First-principles data

| Compound | Space group | System | Method | Remark | Surface energy per unit area [J m-2] |
|---|---|---|---|---|---|
| Tc₄N (001) surface | P2/m | - | r²SCAN | - | 2.22 |
| Cr₅B₆ (111) surface | Cmmm | - | r²SCAN | - | 2.61 |
| Y₂InAs₂ (001) surface | P4/nmm | - | r²SCAN | perhaps lowered by a distortion | 0.40 |
| ErTaIr6 | P4/mmm | (001) surface | r²SCAN | - | 2.56 |